Simulation summary

formula	system	functional	remark	result
monoclinic HfO2	Si_{Hf}–W_{Hf}, charge +1, spin 1/2, about C1 symmetry, nucleus: O with 1 W at 1.99 Å and 2 Hf at 2.10 to 2.14 Å, 1.99 Å from the atom with the most spin	HSE06	-	¹⁷O Fermi contact term 1.92 MHz; anisotropic part b of the ¹⁷O hyperfine interaction (A∥ = a_iso + 2b) -5.96 MHz; nuclear quadrupole coupling constant of ¹⁷O -2.73 MHz; asymmetry parameter η 0.58; ∫(ρ↑ − ρ↓) dV over the atom's Voronoi cell 0.043 electrons; p-orbital spin population in the atom's PAW sphere 0.014 electrons
β-Si3N4(0001) with 6.0 NH2 and 6.0 NH per nm²	band of the antisymmetric N-H stretch of weakly hydrogen-bonded NH2 bonded to Si (5 modes per cell) at the reacting site before the step N-MoF5* + NH3 → N-MoF4(NH2)* + HF (earlier: MoF6 binds at N-H and loses F as HF; one surface proton had also moved), 1.5 nm² cell	rev-vdW-DF2	not checked against measurements	per-cell infrared absorption intensity for light polarized normal to the surface 13 km/mol